1. PbMg3F8 (No. 65): PET-MAD-S 1.6 (machine-learned potential) formation energy -3.33 eV/atom
2. InAl2P3 (P3m1), at 8 GPa: HSE computed smallest direct gap 2.982 eV
3. TaNbFe4Ga2 (R-3m): GGA-PBE volume 12.9 Å³/atom
4. Sn4PtCo (No. 123): MACE-MPA-0 (machine-learned potential) formation energy -0.28 eV/atom